{"compound": "CuGaAl", "space_group": "F-43m", "system": "(110) surface, 8.1 Å film", "method": "DFT-LDA", "remark": "doubtful: it includes the strain energy of another functional's geometry", "surface energy [J/m2]": 1.4}
{"compound": "CNTaTi(11-20) surface", "space_group": "R3m", "system": "9.2 Å thick film", "method": "DFT (PBEsol)", "surface energy [J/m2]": 3.2}
{"compound": "MoP4 (molybdenum tetraphosphide)", "space_group": "C2/c", "system": "(0 1 0)-oriented surface, 11.1 Å thick film", "method": "MACE-MPA-0 (machine-learned potential)", "surface energy [J/m2]": 1.7}
{"compound": "α-quartz silica(0001) surface", "space_group": "P3221", "system": "5.4 Å thick film", "experiment": "SiO2 (quartz, P3121): mean surface energy = 0.78 J/m² (powder)", "method": "DFT (PBEsol)", "surface energy [J/m2]": 2.4}
{"compound": "Pb2SSe(11-20) surface", "space_group": "R-3m", "system": "8.5 Å thick film", "method": "PW91", "remark": "doubtful: it includes the strain energy of another functional's geometry", "surface energy [J/m2]": 0.2}
{"compound": "AuGa(0 0 1) surface", "space_group": "Pnma", "system": "6.5 Å thick film", "method": "DFT (PBE)", "surface energy [J/m2]": 0.7}
{"compound": "Al2FeMn(1 1 0) surface", "space_group": "P4/mmm", "system": "8.1 Å thick film", "method": "DFT-LDA", "remark": "doubtful: it includes the strain energy of another functional's geometry", "surface energy [J/m2]": 2.5}
{"compound": "WC-type niobium nitride(11-20) surface", "system": "5.9 Å thick film", "method": "rev-vdW-DF2", "remark": "doubtful: it includes the strain energy of another functional's geometry", "surface energy [J/m2]": 3.3}
{"compound": "As2BIn(11-20) surface", "space_group": "P3m1", "system": "3.8 Å thick film", "method": "DFT (PBE)", "remark": "doubtful: it includes the strain energy of another functional's geometry", "surface energy [J/m2]": 0.0}
{"compound": "wurtzite CdTe", "space_group": "P63mc", "system": "(11-20) surface, 11.7 Å film", "method": "PET-OMAD-S (machine-learned potential)", "surface energy [J/m2]": 0.2}
{"compound": "zinc-blende titanium carbide(1 1 0) surface", "system": "10.0 Å thick film", "experiment": "TiC (Fm-3m): mean surface energy = 1.19 J/m² (polycrystal)", "method": "r2SCAN meta-GGA", "remark": "doubtful: it includes the strain energy of another functional's geometry", "surface energy [J/m2]": 2.1}
{"compound": "CdO", "space_group": "F-43m", "system": "(110) surface, 10.8 Å film", "experiment": "CdO (Fm-3m): mean surface energy = 0.5 J/m² (rough surface enthalpy from heat of dissolution of powder, heat of solution calorimetry)", "method": "SevenNet-0 (machine-learned potential)", "surface energy [J/m2]": 0.7}
{"compound": "CdSeTeZn(11-20) surface", "space_group": "P3m1", "system": "6.4 Å thick film", "method": "DFT (PBEsol)", "surface energy [J/m2]": 0.2}
{"compound": "InAlN2", "space_group": "P3m1", "system": "(11-20) surface, 9.9 Å film", "method": "PBE+rVV10L", "remark": "doubtful: it includes the strain energy of another functional's geometry", "surface energy [J/m2]": 1.5}
{"compound": "InGaAlP3", "space_group": "P3m1", "system": "(11-20) surface, 5.9 Å film", "method": "DFT-LDA", "remark": "doubtful: it includes the strain energy of another functional's geometry", "surface energy [J/m2]": 1.0}
{"compound": "Ge2Si2TaTi(1 0 0) surface", "space_group": "C2", "system": "8.5 Å thick film", "method": "r2SCAN meta-GGA", "surface energy [J/m2]": 1.7}
{"compound": "rock-salt lead telluride(0 0 1) surface", "system": "12.9 Å thick film", "method": "MACE-MPA-0 (machine-learned potential)", "surface energy [J/m2]": 0.1}
{"compound": "GeO4Sn(0 0 1) surface", "space_group": "P21/c", "system": "10.3 Å thick film", "method": "DFT (PBE)", "surface energy [J/m2]": 1.2}
{"compound": "GeO4Si(1 0 0) surface", "space_group": "Cmmm", "system": "9.2 Å thick film", "method": "rigid-ion Morse (force field)", "surface energy [J/m2]": 2.1}
{"compound": "Al2Ga3P5(0 1 0) surface", "space_group": "Cm", "system": "3.8 Å thick film", "method": "DFT (PBE)", "remark": "doubtful: it includes the strain energy of another functional's geometry", "surface energy [J/m2]": 0.6}
{"compound": "Co2Cu(0 0 1) surface", "space_group": "P2/m", "system": "18.2 Å thick film", "method": "r2SCAN meta-GGA", "remark": "doubtful: it includes the strain energy of another functional's geometry", "surface energy [J/m2]": 1.8}
{"compound": "wurtzite GaP", "space_group": "P63mc", "system": "(10-10) surface, 9.9 Å film", "experiment": "GaP (F-43m): surface energy = 1.5 J/m² (single crystal, (110) face, indentation bend fracture)", "method": "PET-OMat-S (machine-learned potential)", "surface energy [J/m2]": 0.6}
{"compound": "Al4CoRh2Ru(1 1 0) surface", "space_group": "P4mm", "system": "4.2 Å thick film", "method": "r2SCAN meta-GGA", "remark": "doubtful: it includes the strain energy of another functional's geometry", "surface energy [J/m2]": 2.4}
{"compound": "Zn3S2Se", "space_group": "P3m1", "system": "(11-20) surface, 3.9 Å film", "method": "PBE+D3(BJ)", "remark": "doubtful: it includes the strain energy of another functional's geometry", "surface energy [J/m2]": 0.5}